DFT results

At the r²SCAN+rVV10 level, ZrO2 in the polar orthorhombic Pca2_1 structure with La replacing 6.25% and Y replacing 6.25% of the cations, charge-balanced by vacancies on 3.12% of the O sites (fully relaxed, single Zr28La2Y2O62 SQS) (remark: the polar phase is strongly distorted) shows an effective coordination number of oxygen of 3.3 and a mean bond length around O of 2.154 angstrom.
According to r²SCAN+rVV10, ZrO2 in the polar orthorhombic Pca2_1 structure with Y replacing 6.25% and Ga replacing 6.25% of the cations, charge-balanced by vacancies on 3.12% of the O sites (fully relaxed, single Zr28Y2Ga2O62 SQS) has an effective coordination number of oxygen of 3.3 and a mean bond length around O of 2.131 angstrom.
At the r²SCAN+rVV10 level, ZrO2 in the polar orthorhombic Pca2_1 structure with Y replacing 12.5% and Ti replacing 6.25% of the cations, charge-balanced by vacancies on 3.12% of the O sites (fully relaxed, single Zr26Y4Ti2O62 SQS) (remark: the polar phase is strongly distorted) shows an effective coordination number of oxygen of 3.3 and a mean bond length around O of 2.137 angstrom.
According to r²SCAN+rVV10, the antipolar Pbca phase of Hf0.5Zr0.5O2 with La substituted on 6.25% of the cation sites and 1.56% of the O sites vacant for charge compensation (fully relaxed, single Hf15Zr15La2O63 SQS) has an effective coordination number of oxygen of 3.4 and a mean bond length around O of 2.144 angstrom.
According to r²SCAN+rVV10, Hf0.5Zr0.5O2 (polar orthorhombic Pca2₁) doped with Ca on 6.25% of the cation sublattice and charge-balanced by vacancies on 3.12% of O sites ((111) layer biaxially strained by 0%, one Hf15Zr15Ca2O62 quasirandom cell, no configurational averaging) has an effective coordination number of oxygen of 3.4 and a mean bond length around O of 2.136 angstrom.
According to r²SCAN+rVV10, polar orthorhombic (Pca21) Hf0.5Zr0.5O2 with Ca on 3.12% of the cation sites and compensating vacancies on 1.56% of the O sites ((111) film at -2% biaxial strain, one quasi-random Zr16Hf15CaO63 cell) has an effective coordination number of oxygen of 3.4 and a mean bond length around O of 2.124 angstrom.
According to r²SCAN+rVV10, polar orthorhombic (Pca21) ZrO2 with La on 6.25% of the cation sites and Ta on 6.25% of the cation sites ((001) film at 0% biaxial strain, one quasi-random Zr28La2Ta2O64 cell) has an effective coordination number of oxygen of 3.3 and a mean bond length around O of 2.144 angstrom.
At the r²SCAN+rVV10 level, sphalerite-type Zn0.67Mg0.33O with Sn occupying 2.08% of the cation sublattice and compensating vacancies occupying 2.08% of it (fully relaxed, single Zn30Mg16SnO48 SQS) shows an effective coordination number of oxygen of 3.9 and a mean bond length around O of 1.966 angstrom.
According to r²SCAN+rVV10, Y+Ta co-substituted ZrO2 with the tetragonal P42/nmc structure (cation-site fractions: 6.25% Y, 6.25% Ta) (epitaxially strained to the (001) plane of the polar phase at 0% biaxial strain, in its own lowest-energy orientation, single Zr28Y2Ta2O64 SQS) has an effective coordination number of oxygen of 3.1 and a mean bond length around O of 2.137 angstrom.
According to r²SCAN+rVV10, Pca2₁ ZrO2 with Si on 6.25% and Ce on 6.25% of the cation sites (fully relaxed, single Zr28Si2Ce2O64 SQS) has an effective coordination number of oxygen of 3.1 and a mean bond length around O of 2.096 angstrom.
According to r²SCAN+rVV10, the P21/c monoclinic phase of ZrO2 with Sr dopants on 3.12% of cation sites and Ta co-dopants on 6.25% (fully relaxed, single Zr29Ta2SrO64 SQS) has an effective coordination number of oxygen of 3.4 and a mean bond length around O of 2.137 angstrom.
At the r²SCAN+rVV10 level, Ce-doped orthorhombic Pbcn Hf0.5Zr0.5O2 with 6.25% of cation sites doped (epitaxially strained to the (111) plane of the polar phase at +2% biaxial strain, in its own lowest-energy orientation, single Hf15Zr15Ce2O64 SQS) shows an effective coordination number of oxygen of 2.9 and a mean bond length around O of 2.110 angstrom.
At the r²SCAN+rVV10 level, lanthanum and gadolinium co-doped monoclinic ZrO2 (P21/c) on 3.12% and 3.12% of cation sites respectively, with 1.56% of O sites vacant for charge compensation (fully relaxed, single Zr30LaGdO63 SQS) shows an effective coordination number of oxygen of 3.4 and a mean bond length around O of 2.147 angstrom.
According to r²SCAN+rVV10, monoclinic (P21/c) Hf0.5Zr0.5O2 with Al on 6.25% of the cation sites and compensating vacancies on 1.56% of the O sites (clamped to the polar phase's (001) plane at 0% biaxial strain, in its own lowest orientation, one quasi-random Hf15Zr15Al2O63 cell) has an effective coordination number of oxygen of 3.3 and a mean bond length around O of 2.112 angstrom.
At the r²SCAN+rVV10 level, Hf0.5Zr0.5O2 (polar orthorhombic Pca2₁) doped with Sc on 6.25% of the cation sublattice and charge-balanced by vacancies on 1.56% of O sites ((001) layer biaxially strained by +1%, one Hf15Zr15Sc2O63 quasirandom cell, no configurational averaging) shows an effective coordination number of oxygen of 3.4 and a mean bond length around O of 2.142 angstrom.
At the r²SCAN+rVV10 level, Ce-doped orthorhombic Pbcn Hf0.5Zr0.5O2 with 6.25% of cation sites doped (fully relaxed, single Hf15Zr15Ce2O64 SQS) shows an effective coordination number of oxygen of 2.9 and a mean bond length around O of 2.096 angstrom.
According to r²SCAN+rVV10, silicon-doped Hf0.5Zr0.5O2 in the polar Pca2_1 phase, Si on 6.25% of cation sites (fully relaxed, single Hf15Zr15Si2O64 SQS) has an effective coordination number of oxygen of 3.0 and a mean bond length around O of 2.078 angstrom.
At the r²SCAN+rVV10 level, P21/c-phase Hf0.5Zr0.5O2 with 3.12% of the cation sites taken by La and 1.56% of the anion sites taken by F (fully relaxed, single Zr16Hf15LaO63F SQS) shows an effective coordination number of oxygen of 3.4, a mean bond length around O of 2.140 angstrom, an effective coordination number of fluorine of 2.7 and a mean bond length around F of 2.197 angstrom.
At the r²SCAN+rVV10 level, yttrium and germanium co-doped monoclinic HfO2 (P21/c) on 12.5% and 6.25% of cation sites respectively, with 3.12% of O sites vacant for charge compensation (fully relaxed, single Hf26Y4Ge2O62 SQS) shows an effective coordination number of oxygen of 3.2 and a mean bond length around O of 2.107 angstrom.
According to r²SCAN+rVV10, Nb-doped polar orthorhombic (Pca2_1) Hf0.5Zr0.5O2 with Nb on 12.5% of the cation sites and compensating vacancies on 3.12% of the cation sites (fully relaxed, single Zr14Hf13Nb4O64 SQS) has an effective coordination number of oxygen of 3.2 and a mean bond length around O of 2.114 angstrom.
According to r²SCAN+rVV10, antipolar Pbca-ZrO2 with 3.12% of the host cations replaced by lutetium and 3.12% by niobium (fully relaxed, single Zr30LuNbO64 SQS) has an effective coordination number of oxygen of 3.4 and a mean bond length around O of 2.145 angstrom.
According to r²SCAN+rVV10, monoclinic (P21/c) Hf0.5Zr0.5O2 with Al on 12.5% of the cation sites and compensating vacancies on 3.12% of the O sites (clamped to the polar phase's (001) plane at -2% biaxial strain, in its own lowest orientation, one quasi-random Hf14Zr14Al4O62 cell) has an effective coordination number of oxygen of 3.2 and a mean bond length around O of 2.074 angstrom.
According to r²SCAN+rVV10, Hf0.5Zr0.5O2 (polar orthorhombic Pca2₁) doped with Er on 6.25% of the cation sublattice and charge-balanced by vacancies on 1.56% of O sites ((111) layer biaxially strained by +2%, one Hf15Zr15Er2O63 quasirandom cell, no configurational averaging) has an effective coordination number of oxygen of 3.3 and a mean bond length around O of 2.150 angstrom.
According to r²SCAN+rVV10, O-deficient, Ga-doped monoclinic Hf0.5Zr0.5O2 (P21/c), 6.25% of cation sites holding Ga and 1.56% of O sites empty for charge neutrality (fully relaxed, single Hf15Zr15Ga2O63 SQS) has an effective coordination number of oxygen of 3.4 and a mean bond length around O of 2.120 angstrom.
At the r²SCAN+rVV10 level, ZrO2 in the polar orthorhombic Pca2_1 structure with Gd replacing 6.25% and Ge replacing 3.12% of the cations, charge-balanced by vacancies on 1.56% of the O sites (fully relaxed, single Zr29Gd2GeO63 SQS) shows an effective coordination number of oxygen of 3.2 and a mean bond length around O of 2.126 angstrom.
According to r²SCAN+rVV10, P42/nmc tetragonal Hf0.5Zr0.5O2, Mg on 3.12% of cation sites, compensating O vacancies on 1.56% of O sites (epitaxially strained to the (001) plane of the polar phase at 0% biaxial strain, in its own lowest-energy orientation, single Zr16Hf15MgO63 SQS) has an effective coordination number of oxygen of 3.2 and a mean bond length around O of 2.136 angstrom.
According to r²SCAN+rVV10, polar orthorhombic (Pca21) Hf0.5Zr0.5O2 with Ge on 6.25% of the cation sites ((001) film at +1% biaxial strain, one quasi-random Hf15Zr15Ge2O64 cell) has an effective coordination number of oxygen of 3.2 and a mean bond length around O of 2.113 angstrom.
According to r²SCAN+rVV10, tetragonal (P42/nmc) ZrO2 with Y on 3.12% of the cation sites and Ta on 3.12% of the cation sites (stress-free, one quasi-random Zr30YTaO64 cell) has an effective coordination number of oxygen of 3.3 and a mean bond length around O of 2.151 angstrom.
At the r²SCAN+rVV10 level, HfO2 in the polar orthorhombic Pca2_1 structure with Al replacing 6.25% and Si replacing 3.12% of the cations, charge-balanced by vacancies on 1.56% of the O sites (fully relaxed, single Hf29Al2SiO63 SQS) shows an effective coordination number of oxygen of 3.2 and a mean bond length around O of 2.084 angstrom.
According to r²SCAN+rVV10, O-deficient, Y-doped monoclinic Hf0.5Zr0.5O2 (P21/c), 6.25% of cation sites holding Y and 1.56% of O sites empty for charge neutrality (epitaxially strained to the (001) plane of the polar phase at -1% biaxial strain, in its own lowest-energy orientation, single Hf15Zr15Y2O63 SQS) has an effective coordination number of oxygen of 3.4 and a mean bond length around O of 2.126 angstrom.
At the r²SCAN+rVV10 level, monoclinic (P21/c) Hf0.5Zr0.5O2 with C on 3.12% of the cation sites (stress-free, one quasi-random Zr16Hf15CO64 cell) shows an effective coordination number of oxygen of 3.3 and a mean bond length around O of 2.091 angstrom.
At the r²SCAN+rVV10 level, the P21/c monoclinic phase of HfO2 with La dopants on 12.5% of cation sites and W co-dopants on 6.25% (fully relaxed, single Hf26La4W2O64 SQS) (remark: the monoclinic phase is strongly distorted) shows an effective coordination number of oxygen of 2.9 and a mean bond length around O of 2.098 angstrom.